Simulation summary

* In2 Mg1 Se4 (space group P2_1/m), gap: HSE06, wavelength: 1550, thickness: 500: r2SCAN with independent particles and HSE06's gap, at 1550 nm real part of the refractive index at 1550 nm (provided the direct gap exceeds the photon energy) 2.54, optical birefringence at λ = 1550 nm (provided ħω is below the direct bandgap) 0.021